- K3Co2F7 (space group C2), at 300 K: r2SCAN+U median speed (heat carriers) 2.6 km/s
- CsCrP2S7 (space group C2), at 600 K: r2SCAN median speed (heat carriers along the worst direction) 0.90 km/s
- CuZn(OH)3Cl (space group P21/m), at 300 K: r2SCAN+rVV10 median speed (heat carriers along the worst direction) 1.8 km/s, median lifetime (heat carriers along the worst direction) 20 ps
- ZnS2O6F2 (space group P-3), at 300 K: r2SCAN+rVV10 median speed (heat carriers along the best direction) 1.9 km/s, median lifetime (heat carriers along the best direction) 3.6 ps